First-principles data

Bi7Ta3O18 in P1 was studied in r²SCAN, where its optical dielectric constant calculated with r2SCAN equals 5.53.
LiNbO3-type zinc metastannate was studied in r²SCAN, where its optical dielectric constant calculated with r2SCAN equals 4.31.
CaMg2N2 in P-3m1 was studied in r²SCAN, where its optical dielectric constant calculated with r2SCAN equals 5.16.
Within r²SCAN, In2Sn3S7 in P21/m is found to have an optical dielectric constant calculated with r2SCAN of 10.08.